{"formula": "alpha-quartz SiO2", "case": "Zr_Si-H_i complex, net spin 1 μB at charge 0 and 0 μB at charge -1, in a metastable form at charge -1", "xc": "DD-r2SCAN + one-dimensional multiphonon theory with HSE06 coupling", "remark": "one charge is never the lowest (negative U); one vibration describes it poorly; such values missed their lab check badly, and real capture can be far faster", "direct multiphonon capture cross-section at 300 K (electron capture at charge 0) [cm²]": 8e-14}